DFT results

According to HSE06, a (11-20) slab of Ag3Cu2Al3 (space group P3m1, No. 156) (d_slab = 4.3 Å) has a calculated energy band gap of 0.00 eV.